1. low-density a-InGaZnO4 model with ρ = 5.24 g·cm⁻³, O atom (neighbours Ga at 1.93 Å (which has 4 O), Zn at 1.97 Å (4 O), Zn at 2.01 Å (4 O), In at 2.33 Å (4 O); 3.27 Å from the defect) at an O vacancy holding one H (charge 0; as H on metal; the missing O was bonded to 1 In, 1 Ga and 1 Zn; nearest metals Ga at 1.9 Å, Zn at 2.3 Å, In at 2.3 Å, Zn at 2.7 Å and In at 3.2 Å): HSE06 on r2SCAN geometries (remark: a learned potential made the glass; it may ionize in a larger cell; this form is never the stable one in HSE06) s contribution to the local spin moment in the PAW sphere 0.014 electrons, p-projected spin density integrated over the atomic PAW sphere 0.064 electrons